According to r2SCAN+U, tetragonal CoCdTl2F6 in P4/mmm, no. 123 has a volumetric mass density of 7.39 g/cc and a decomposition energy (negative if stable) of 4 meV atom⁻¹.

At the r²SCAN level, trigonal CdBaS2 in P3m1, no. 156 shows a volumetric mass density of 4.37 g/cc, a decomposition energy (negative if stable) of 163 meV atom⁻¹ and a cohesive energy (E_coh) of 3.73 eV atom⁻¹.